Formula; System; Theory; Remark; Result
F-covered amorphous SiO2 (4.1 F atoms/nm²); ligand transfer F* + GaCl3 → Cl* + GaFCl2, which hands Cl to a top Si atom (originally bonded to 3 O and 1 F), 1.45 nm² cell; rev-vdW-DF2//r²SCAN+rVV10; "not checked against measurements; one patch of a glass that a learned potential made; the surface is metastable, as it has a lower form"; "pre-reaction adsorption energy, negative for a bound state -0.53 eV; reaction energy from the separated reactants to the separated products 0.86 eV; ΔE from separated reactants to adsorbed products, prior to desorption 0.18 eV; energy to desorb the gaseous product 0.69 eV"
H-covered Ge(111) with one adatom bound to each topmost Ge; etch step (*Ge)SiH(OH)2 + H2O(g) → *GeH + SiH(OH)3(g) (H2O breaking the last Si-Ge back bond), 1.25 nm² cell; HSE06-D3(BJ)//r²SCAN+rVV10 with a ωB97M-V cluster correction; not checked against measurements; "pre-reaction adsorption energy (negative = favorable) -0.39 eV; reaction energy from separated reactants to separated products -0.74 eV; reaction energy before product desorption (relative to isolated reactants) -1.01 eV; E_des of the gaseous product 0.27 eV"